DFT results

compound & case & functional & remark & Ru-C separation at the saddle point for the dissociating bond [Å] & absolute value of the transition-state imaginary frequency, frozen slab [cm⁻¹] & q$_{Bader}$(ads) at the TS [e] & zero-point energy contribution to the forward activation barrier [eV] \\
\hline
RuCl2(CO)3(a) → RuCl2(CO)2(a) + CO(a) on Ru(0001) precovered with 7.9 × 10¹⁴ NH/cm² & 1.02 nm² cell & rev-vdW-DF2 & the barrier may be too high, as the path starts above the reactants' lowest state; the layer rearranges into a higher form than its reference, and a lower one may exist & 2.20 & 103 & -1.38 & -0.03 \\